DFT results

- MoVS3Se in Pm, in the unit cell of HfVS3Se: rVV10 calculated band gap 0.0 eV